Computed values

The reaction GeH3(g) + H* → GeH4(g) (abstraction by a radical) at a surface Ge atom on H/Ge(111) (1.25 nm² cell) was studied in transition-state theory on r2SCAN+rVV10 (remark: this method missed its lab check on barriers), where its log10 of the rate of crossing the barrier in s⁻¹ (from the gas at 1 Torr, per free site, 300 °C) equals 3.4, its log10 of the rate of crossing the barrier in s⁻¹ (from the gas at 1 Torr, per free site, 400 °C) equals 3.5 and its log10 of the rate of crossing the barrier in s⁻¹ (from the gas at 1 Torr, per free site, 500 °C) equals 3.7.

Within transition-state theory on rev-vdW-DF2//r2SCAN+rVV10, the etch step (*O)3Si(OH) + H2O(g) → (*O)2Si(OH)2 + *OH (H2O breaking the Si-O back bond, with a neighbouring group of the surface as the proton's relay) on a-SiO₂ with a free-OH surface coverage of 1.4 groups/nm² (at the Si that starts bonded to O at 1.62, O at 1.64, O at 1.64 and O at 1.66 Å, whose 1.64 Å bond breaks, 1.45 nm² cell) (remark: r2SCAN+rVV10 missed its lab check on barriers; a higher saddle may lie on the way; one patch of a glass that a learned potential made; one site of one small amorphous model; other bonds change too; the surface is metastable, as it has a lower form) is found to have a log10 of the rate of crossing the barrier in s⁻¹ (from the gas at 1 Torr, per free site, 250 °C) of -9.9, a log10 of the rate of crossing the barrier in s⁻¹ (from the gas at 1 Torr, per free site, 600 °C) of -5.6, a log10 of the rate constant of crossing the barrier in s⁻¹ (from the adsorbed state, 25 °C) of -21.7, a log10 of the rate constant of crossing the barrier in s⁻¹ (from the adsorbed state, 250 °C) of -7.3 and a log10 of the rate constant of crossing the barrier in s⁻¹ (from the adsorbed state, 600 °C) of 0.3.

Within transition-state theory on rev-vdW-DF2//r2SCAN+rVV10, the reaction H2(g) + Cl* → H* + HCl(g) (exchange with a surface group; the two bonds swap partners) at a surface Ge atom next to Ge on Si(001) surface with a 2×1 surface unit cell and Cl termination (2.36 nm² cell) (remark: not checked against measurements) is found to have a log10 of the rate of crossing the barrier in s⁻¹ (from the gas at 1 Torr, per free site, 400 °C) of -8.8, a log10 of the rate of crossing the barrier in s⁻¹ (from the gas at 1 Torr, per free site, 600 °C) of -5.8, a log10 of the rate of crossing the barrier in s⁻¹ (from the gas at 1 Torr, per free site, 800 °C) of -3.9 and a log10 of the rate of crossing the barrier in s⁻¹ (from the gas at 1 Torr, per free site, 1000 °C) of -2.6.

Within transition-state theory on r2SCAN+rVV10, the etch step *Si + *NH2 + HCl(g) → *Si-Cl + NH3(g) (HCl turning NH2 into NH3; once the site has reacted with 2 HCl) on unpassivated β-Si₃N₄ (0001) surface (1.50 nm² cell) (remark: not checked against measurements; the products lie above the transition state; the surface is metastable, as it has a lower form) is found to have a log10 of the rate of crossing the barrier in s⁻¹ (from the gas at 1 Torr, per free site, 250 °C) of 4.2, a log10 of the rate of crossing the barrier in s⁻¹ (from the gas at 1 Torr, per free site, 600 °C) of 3.8, a log10 of the rate constant of crossing the barrier in s⁻¹ (from the adsorbed state, 25 °C) of 4.0, a log10 of the rate constant of crossing the barrier in s⁻¹ (from the adsorbed state, 250 °C) of 7.8 and a log10 of the rate constant of crossing the barrier in s⁻¹ (from the adsorbed state, 600 °C) of 9.9.

The reaction SiHCl3(g) → SiHCl2* + Cl* (dissociative adsorption; the two halves go to the two atoms of one dimer) at whichever two nearby dimer atoms give the lowest path (bare Si and bare Si) on clean Si(001)-2×1 with −3.0% in-plane biaxial strain (2.22 nm² cell) was studied in transition-state theory on rev-vdW-DF2//r2SCAN+rVV10 (remark: r2SCAN+rVV10 missed its lab check on barriers), where its log10 of the rate of crossing the barrier in s⁻¹ (from the gas at 1 Torr, per free site, 400 °C) equals 1.9, its log10 of the rate of crossing the barrier in s⁻¹ (from the gas at 1 Torr, per free site, 600 °C) equals 1.8, its log10 of the rate of crossing the barrier in s⁻¹ (from the gas at 1 Torr, per free site, 800 °C) equals 1.8, its log10 of the rate of crossing the barrier in s⁻¹ (from the gas at 1 Torr, per free site, 1000 °C) equals 1.7, its log10 of the rate constant of crossing the barrier in s⁻¹ (from the adsorbed state, 400 °C) equals 10.3 and its log10 of the rate constant of crossing the barrier in s⁻¹ (from the adsorbed state, 600 °C) equals 10.6.

The reaction SiCl2(g) + CH3* → CH2(SiHCl2)* (insertion in a surface bond) at a surface Si atom on otherwise H-saturated 4H-SiC(0001) (a neighbouring Si bears H, 0.98 nm² cell) was studied in transition-state theory on r2SCAN+rVV10 (remark: not checked against measurements), where its log10 of the rate of crossing the barrier in s⁻¹ (from the gas at 1 Torr, per free site, 1100 °C) equals -3.8, its log10 of the rate of crossing the barrier in s⁻¹ (from the gas at 1 Torr, per free site, 1350 °C) equals -2.8 and its log10 of the rate of crossing the barrier in s⁻¹ (from the gas at 1 Torr, per free site, 1600 °C) equals -2.1.

Within transition-state theory on RPBE//r2SCAN+rVV10, the reaction N-H* + AlMe2Cl → N-AlMeCl* + CH4 (first ligand exchange) on AlN(101̄0) with NH₂ on every surface Al and H on every surface N, one per atom (0.93 nm² cell) (remark: r2SCAN+rVV10 missed its lab check on barriers) is found to have a log10 of the rate of crossing the barrier in s⁻¹ (from the gas at 1 Torr, per free site, 300 °C) of -6.3, a log10 of the rate of crossing the barrier in s⁻¹ (from the gas at 1 Torr, per free site, 400 °C) of -5.5, a log10 of the rate constant of crossing the barrier in s⁻¹ (from the adsorbed state, 100 °C) of -1.0, a log10 of the rate constant of crossing the barrier in s⁻¹ (from the adsorbed state, 200 °C) of 1.9, a log10 of the rate constant of crossing the barrier in s⁻¹ (from the adsorbed state, 300 °C) of 3.8 and a log10 of the rate constant of crossing the barrier in s⁻¹ (from the adsorbed state, 400 °C) of 5.1.

Within transition-state theory on rev-vdW-DF2//r2SCAN+rVV10, the ligand transfer F* + HCl → Cl* + HF, which hands Cl to a top Li atom (originally bonded to 5 F) on LiF(100) (1.18 nm² cell) (remark: r2SCAN+rVV10 missed its lab check on barriers; a lower path may exist) is found to have a log10 of the rate of crossing the barrier in s⁻¹ (from the gas at 1 Torr, per free site, 150 °C) of -4.1, a log10 of the rate of crossing the barrier in s⁻¹ (from the gas at 1 Torr, per free site, 250 °C) of -2.7, a log10 of the rate of crossing the barrier in s⁻¹ (from the gas at 1 Torr, per free site, 350 °C) of -1.8, a log10 of the rate constant of crossing the barrier in s⁻¹ (from the adsorbed state, 150 °C) of 2.6, a log10 of the rate constant of crossing the barrier in s⁻¹ (from the adsorbed state, 250 °C) of 4.4 and a log10 of the rate constant of crossing the barrier in s⁻¹ (from the adsorbed state, 350 °C) of 5.7.

Within transition-state theory on RPBE//r2SCAN+rVV10, the reaction (O)2GaMe* + H2O → (O)2Ga(OH)* + CH4 (co-reactant's ligand exchange; following O-H* + GaMe3 → O-GaMe2* + CH4 and then O-H* + O-GaMe2* → (O)2GaMe* + CH4; the grafted Ga is bonded to two O and two OH of the surface) on hydroxylated β-Ga2O3(010), with 5.8 terminal OH and 5.8 bridging OH per nm² (1.37 nm² cell) (remark: r2SCAN+rVV10 missed its lab check on barriers; a higher saddle may lie on the way; a lower path may exist; the barrier may be largely the molecule's release from another site) is found to have a log10 of the rate of crossing the barrier in s⁻¹ (from the gas at 1 Torr, per free site, 200 °C) of -10.1, a log10 of the rate of crossing the barrier in s⁻¹ (from the gas at 1 Torr, per free site, 300 °C) of -8.1, a log10 of the rate of crossing the barrier in s⁻¹ (from the gas at 1 Torr, per free site, 400 °C) of -6.7, a log10 of the rate constant of crossing the barrier in s⁻¹ (from the adsorbed state, 100 °C) of -5.5, a log10 of the rate constant of crossing the barrier in s⁻¹ (from the adsorbed state, 200 °C) of -1.7 and a log10 of the rate constant of crossing the barrier in s⁻¹ (from the adsorbed state, 300 °C) of 0.8.

Within transition-state theory on r2SCAN+rVV10, the reaction OH* + CF3COOH → O2CCF3* + H2O (surface group's replacement) on hydroxylated rutile SnO2(110), with 4.7 terminal OH and 4.7 bridging OH per nm² (1.29 nm² cell) (remark: not checked against measurements; sensitive to the slab's thickness) is found to have a log10 of the rate of crossing the barrier in s⁻¹ (from the gas at 1 Torr, per free site, 100 °C) of -1.0, a log10 of the rate of crossing the barrier in s⁻¹ (from the gas at 1 Torr, per free site, 200 °C) of -0.9, a log10 of the rate of crossing the barrier in s⁻¹ (from the gas at 1 Torr, per free site, 300 °C) of -0.8, a log10 of the rate of crossing the barrier in s⁻¹ (from the gas at 1 Torr, per free site, 400 °C) of -0.7, a log10 of the rate constant of crossing the barrier in s⁻¹ (from the adsorbed state, 100 °C) of 0.2 and a log10 of the rate constant of crossing the barrier in s⁻¹ (from the adsorbed state, 200 °C) of 2.7.

Within transition-state theory on HSE06-D3(BJ)//r2SCAN+rVV10, the reaction In(CH3)3(g) + NH2* → NH(In(CH3)2)* + CH4(g) (exchange with a surface group; the two bonds swap partners) at a surface In atom on otherwise hydrogen-covered InN(0001) surface (H on three top atoms in four, a neighbouring In bears H, 1.30 nm² cell) (remark: not checked against measurements; a lower path may exist; the surface rearranged as it relaxed) is found to have a log10 of the rate of crossing the barrier in s⁻¹ (from the gas at 1 Torr, per free site, 400 °C) of -3.9, a log10 of the rate of crossing the barrier in s⁻¹ (from the gas at 1 Torr, per free site, 550 °C) of -3.2, a log10 of the rate of crossing the barrier in s⁻¹ (from the gas at 1 Torr, per free site, 700 °C) of -2.6, a log10 of the rate constant of crossing the barrier in s⁻¹ (from the adsorbed state, 400 °C) of 3.8, a log10 of the rate constant of crossing the barrier in s⁻¹ (from the adsorbed state, 550 °C) of 5.3 and a log10 of the rate constant of crossing the barrier in s⁻¹ (from the adsorbed state, 700 °C) of 6.4.

Within transition-state theory on rev-vdW-DF2//r2SCAN+rVV10, the reaction SiH4(g) → SiH3* + H* (dissociative adsorption) at the two atoms of one dimer (bare Si and bare Si) on clean Si(001)-(2×1) with one subsurface P atom just below the reaction site (2.36 nm² cell) (remark: r2SCAN+rVV10 missed its lab check on barriers) is found to have a log10 of the rate of crossing the barrier in s⁻¹ (from the gas at 1 Torr, per free site, 400 °C) of 2.0, a log10 of the rate of crossing the barrier in s⁻¹ (from the gas at 1 Torr, per free site, 600 °C) of 2.2, a log10 of the rate of crossing the barrier in s⁻¹ (from the gas at 1 Torr, per free site, 800 °C) of 2.4, a log10 of the rate of crossing the barrier in s⁻¹ (from the gas at 1 Torr, per free site, 1000 °C) of 2.6, a log10 of the rate constant of crossing the barrier in s⁻¹ (from the adsorbed state, 400 °C) of 9.7 and a log10 of the rate constant of crossing the barrier in s⁻¹ (from the adsorbed state, 600 °C) of 10.2.

The reaction SiHCl3(g) → SiHCl2* + Cl* (dissociative adsorption) at the two atoms of one dimer (bare Si and bare Si) on Si₀.₇₅Ge₀.₂₅(001)-(2×1):H, with the reaction site excluded from the H coverage (2.41 nm² cell) was studied in transition-state theory on RPBE//r2SCAN+rVV10 (remark: r2SCAN+rVV10 missed its lab check on barriers; one random arrangement of the alloy), where its log10 of the rate of crossing the barrier in s⁻¹ (from the gas at 1 Torr, per free site, 400 °C) equals -2.7, its log10 of the rate of crossing the barrier in s⁻¹ (from the gas at 1 Torr, per free site, 600 °C) equals -1.8, its log10 of the rate of crossing the barrier in s⁻¹ (from the gas at 1 Torr, per free site, 800 °C) equals -1.1 and its log10 of the rate of crossing the barrier in s⁻¹ (from the gas at 1 Torr, per free site, 1000 °C) equals -0.6.

Within transition-state theory on rev-vdW-DF2//r2SCAN+rVV10, the ligand transfer F* + BCl3 → Cl* + BFCl2, which hands Cl to a top Zr atom (originally bonded to 5 F and 3 O; already with 2 Cl in place of as many F) on fluorine-terminated m-ZrO₂(1̄11) with a F surface density of 18.0 nm⁻² (1.33 nm² cell) (remark: r2SCAN+rVV10 missed its lab check on barriers; a surface atom is also pulled from its site; the starting surface has a lower form; the surface is metastable, as it has a lower form) is found to have a log10 of the rate of crossing the barrier in s⁻¹ (from the gas at 1 Torr, per free site, 150 °C) of -5.1, a log10 of the rate of crossing the barrier in s⁻¹ (from the gas at 1 Torr, per free site, 250 °C) of -4.0, a log10 of the rate of crossing the barrier in s⁻¹ (from the gas at 1 Torr, per free site, 350 °C) of -3.2, a log10 of the rate constant of crossing the barrier in s⁻¹ (from the adsorbed state, 150 °C) of 1.8, a log10 of the rate constant of crossing the barrier in s⁻¹ (from the adsorbed state, 250 °C) of 3.6 and a log10 of the rate constant of crossing the barrier in s⁻¹ (from the adsorbed state, 350 °C) of 4.8.

Within transition-state theory on r2SCAN+rVV10, the etch step CH2F2(g) → CH2F (on 1 O) + F (on 1 Al) (CH2F2 breaking its C-F bond) on bare α-Al2O3(0001) (1.37 nm² cell) (remark: not checked against measurements) is found to have a log10 of the rate of crossing the barrier in s⁻¹ (from the gas at 1 Torr, per free site, 250 °C) of 2.5, a log10 of the rate of crossing the barrier in s⁻¹ (from the gas at 1 Torr, per free site, 600 °C) of 2.1, a log10 of the rate constant of crossing the barrier in s⁻¹ (from the adsorbed state, 25 °C) of -0.4, a log10 of the rate constant of crossing the barrier in s⁻¹ (from the adsorbed state, 250 °C) of 4.9 and a log10 of the rate constant of crossing the barrier in s⁻¹ (from the adsorbed state, 600 °C) of 7.8.

Within transition-state theory on HSE06-D3(BJ)//r2SCAN+rVV10, the reaction O-Hf(C5H5)(NMe2)2* + H2O → O-Hf(C5H5)(NMe2)(OH)* + HNMe2 (co-reactant's ligand exchange; following O-H* + HfCp(NMe2)3 → O-Hf(C5H5)(NMe2)2* + HNMe2; the grafted Hf is bonded to one O of the surface) on non-crystalline Ta₂O₅ with 4.7 surface OH per nm² (1.27 nm² cell) (remark: r2SCAN+rVV10 missed its lab check on barriers; a higher saddle may lie on the way; a lower path may exist; one patch of a glass that a learned potential made; the barrier may be largely the molecule's release from another site; the products lie above the transition state) is found to have a log10 of the rate of crossing the barrier in s⁻¹ (from the gas at 1 Torr, per free site, 100 °C) of 2.7, a log10 of the rate of crossing the barrier in s⁻¹ (from the gas at 1 Torr, per free site, 200 °C) of 2.4, a log10 of the rate of crossing the barrier in s⁻¹ (from the gas at 1 Torr, per free site, 300 °C) of 2.3, a log10 of the rate of crossing the barrier in s⁻¹ (from the gas at 1 Torr, per free site, 400 °C) of 2.2, a log10 of the rate constant of crossing the barrier in s⁻¹ (from the adsorbed state, 100 °C) of 5.2 and a log10 of the rate constant of crossing the barrier in s⁻¹ (from the adsorbed state, 200 °C) of 6.7.

Within transition-state theory on rev-vdW-DF2//r2SCAN+rVV10, the etch step (*NH)2(*O)Si(OH) + HCl(g) → (*NH)(*O)SiCl(OH) + *NH2 (HCl breaking the Si-N back bond) on Si₂N₂O (amorphous, surface groups per nm²: 1.7 NH₂, 3.4 OH, 3.4 NH) (at the Si that starts bonded to O at 1.62, O at 1.66, N at 1.70 and N at 1.73 Å, whose 1.73 Å bond breaks, 1.18 nm² cell) (remark: r2SCAN+rVV10 missed its lab check on barriers; a higher saddle may lie on the way; its edge-sharing tetrahedra may be unusually reactive; one patch of a glass that a learned potential made; one site of one small amorphous model; the saddle covers only a later part of the step; the surface is metastable, as it has a lower form) is found to have a log10 of the rate of crossing the barrier in s⁻¹ (from the gas at 1 Torr, per free site, 250 °C) of 0.3 and a log10 of the rate of crossing the barrier in s⁻¹ (from the gas at 1 Torr, per free site, 600 °C) of 1.1.